Simulation summary

formula; symmetry; case; method; remark; result
Tl₂Pb₂CuO₆; I4/mmm; -; DFT-PBE; -; DOS near EF (about ±0.4 eV) 0.092 states/eV per atom
WTiC; Pna21; on the lattice of WMoC; DFT-PBE; -; DOS near EF (about ±0.4 eV) 0.444 states/eV per atom
Hf4Zr4C3N5; Cm; -; vdW-DF-C09; -; DOS near EF (about ±0.4 eV) 0.261 states/eV per atom
Nb2TiVO8; C2/m; +1.5% shear strain between [010] and [001]; DFT-PBEsol; -; "DOS near EF (about ±0.4 eV) 0.462 states/eV per atom; spin polarization near the Fermi level 53.02 %; highest spin magnetic moment among all atomic sites 1.596 μB; E(ε) − E(0) 0.756 meV atom⁻¹; τ_shear 1.481 GPa"
LiMn₃Fe₂O₈; R3m; at 3 GPa; DFT-PBE; -; "DOS near EF (about ±0.4 eV) 0.505 states/eV per atom; spin polarization near the Fermi level -95.20 %; highest spin magnetic moment among all atomic sites 3.513 μB"
Ti4V3N7; C2/m; +1% uniaxial strain along [100]; DFT-PBEsol; -; "DOS near EF (about ±0.4 eV) 0.493 states/eV per atom; E(ε) − E(0) 1.146 meV atom⁻¹; uniaxial stress σ (positive in tension) 4.028 GPa"
WMo₂N₃; P3̄m1; -; DFT-PBEsol; -; DOS near EF (about ±0.4 eV) 0.459 states/eV per atom
Nb₂WMoS₈; Pmm2; -; RPBE; -; DOS near EF (about ±0.4 eV) 0.427 states/eV per atom
HfZrSi₂; P2₁/c; +3% uniaxial strain along [001]; DFT-r2SCAN; -; DOS near EF (about ±0.4 eV) 0.261 states/eV per atom
HfTi₄V₂N₇; R3m; -; DFT-PBEsol; -; DOS near EF (about ±0.4 eV) 0.531 states/eV per atom
Ge₂GaSb₃Se₈; C222; -; DFT-PBEsol; -; DOS near EF (about ±0.4 eV) 0.343 states/eV per atom
TaNb₃Co₈; P3m1; no spin; DFT (LDA); -; DOS near EF (about ±0.4 eV) 1.476 states/eV per atom
Sr5Zr3Si8; C2; -; DFT-PBE; -; DOS near EF (about ±0.4 eV) 0.671 states/eV per atom
Ta₂Si₂CGe₃; Cmm2; at 12 GPa; DFT-PBEsol; -; DOS near EF (about ±0.4 eV) 0.386 states/eV per atom
W₄HfSi₇; Amm2; at 4 GPa; LAK; -; DOS near EF (about ±0.4 eV) 0.127 states/eV per atom
TiTaW₂; P3̄m1; -; LAK; -; DOS near EF (about ±0.4 eV) 0.970 states/eV per atom
Hf₃Ni₂Si₃; Cmcm; -3% biaxial strain in the (001) plane, other dimensions held; DFT-PBEsol; -; "DOS near EF (about ±0.4 eV) 0.484 states/eV per atom; E(ε) − E(0) 39.98 meV atom⁻¹; average of the two in-plane principal stresses (tension taken as positive) -15.20 GPa"
Ruddlesden–Popper Sr₃V₂O₇; -; -2% uniaxial strain along [001]; rSCAN; -; DOS near EF (about ±0.4 eV) 0.312 states/eV per atom
PbGeCSi; P3m1; at 1.5 GPa; DFT (LDA); -; DOS near EF (about ±0.4 eV) 0.209 states/eV per atom
MoSTe; P3m1; -; r2SCAN+rVV10; -; DOS near EF (about ±0.4 eV) 0.091 states/eV per atom
ThP₂C; R3̄m; -; vdW-DF-cx; -; DOS near EF (about ±0.4 eV) 0.478 states/eV per atom
GeSi₁₄C; P3m1; +0.8% uniaxial strain along [11-20]; DFT-PBE; -; DOS near EF (about ±0.4 eV) 0.067 states/eV per atom
ZrTiSn₂Te₈; P2/m; -; DFT (LDA); -; DOS near EF (about ±0.4 eV) 0.568 states/eV per atom
TiVO₄; P4̄2₁m; -3% uniaxial strain along [110]; DFT-PBEsol; -; "DOS near EF (about ±0.4 eV) 0.372 states/eV per atom; spin polarization near the Fermi level 83.44 %; highest spin magnetic moment among all atomic sites 0.838 μB; E(ε) − E(0) 10.79 meV atom⁻¹; uniaxial stress σ (positive in tension) -11.35 GPa"
Hf₃NbO₈; Pm3̄m; +3% biaxial strain in the (001) plane, other dimensions held; DFT-r2SCAN; doubtful: the average over energy may be far from the value at the Fermi level itself, and can even change the other way; DOS near EF (about ±0.4 eV) 0.338 states/eV per atom
HfReS₂Te₂; Imm2; +2% biaxial strain in the (001) plane; DFT-PBE; -; "DOS near EF (about ±0.4 eV) 0.490 states/eV per atom; E(ε) − E(0) 4.807 meV atom⁻¹; average of the two in-plane principal stresses (tension taken as positive) 1.386 GPa"
Ni₂H; R3̄m; no spin; DFT-PBE; doubtful; DOS near EF (about ±0.4 eV) 1.058 states/eV per atom
Ag₅Cu₂Al₅; P3m1; +1.5% shear strain between [1-100] and [11-20]; optB88-vdW; doubtful; "DOS near EF (about ±0.4 eV) 0.346 states/eV per atom; E(ε) − E(0) 0.051 meV atom⁻¹"
Ni₆AuCu₂Sn₃; P3̄m1; -; LAK; -; DOS near EF (about ±0.4 eV) 0.551 states/eV per atom
HfZrMo2Si2; Pmc21; -; MS2; -; DOS near EF (about ±0.4 eV) 0.435 states/eV per atom
GeSi₅C₅Sn; Cm; +2.4% shear strain between [100] and [010]; DFT-PBEsol; -; "DOS near EF (about ±0.4 eV) 0.094 states/eV per atom; E(ε) − E(0) 1.953 meV atom⁻¹; τ_shear 2.132 GPa"
TaSnS₄; P3̄m1; -; DFT-r2SCAN; doubtful; DOS near EF (about ±0.4 eV) 0.354 states/eV per atom